[AM05] MgZn3SSeTe2 (Pm): ΔE_f = -0.56 eV/atom
[HSE06 hybrid DFT] SnPb2Ge3Se6, two-dimensional (2D) nanosheet (remark: doubtful): electron affinity = 3.57 eV